When a (10-13)-oriented surface of La$_4$Ir$_9$B$_2$ in P-3m1 is calculated with r2SCAN+rVV10, the surface energy per unit area is 2.18 J/m².

We ran r2SCAN+rVV10 on HfTa2O3(PO4)2F2 in P21 and found that its total magnetic moment per atom is 0.00 μB per atom.